First-principles data

CdSe (cadmium selenide) [P6_3mc, no. 186], [0001](10-10) slip, between atomic planes 2.51 Å apart
functional: LDA on r2SCAN geometries
remark: not checked against measurements; a relaxation didn't converge; the crystal came apart on this path, so it's no barrier to slip
γus (normal relaxation only): 1147 mJ/m²

isomerization of the cyclic adsorbate cyclo[C(CHC)CCHCHCCH(O)]* to ring-opened CCHCHCC(CHC)CHO* on Ru(10-15)
functional: optB88-vdW//rev-vdW-DF2
remark: not checked against measurements
energy of reaction with all species adsorbed separately: -0.57 eV